| Formula | Symmetry | Case | Functional | Remark | Transition level above valence band (+2/+1) [eV] | Transition level below conduction band (+2/+1) [eV] | Transition level above valence band (+1/0) [eV] | Transition level below conduction band (+1/0) [eV] | Transition level above valence band (0/-2) [eV] | Transition level below conduction band (0/-2) [eV] |
|---|---|---|---|---|---|---|---|---|---|---|
| CsAs$_2$Se$_3$ | Pnma, orthorhombic | selenium monovacancy (V$_{Se}$), Wyckoff 8d, x = 0.12, y = 0.51, z = 0.34 | HSE06 | further charges may be stable | 0.68 | 1.40 | 0.92 | 1.16 | 1.77 | 0.31 |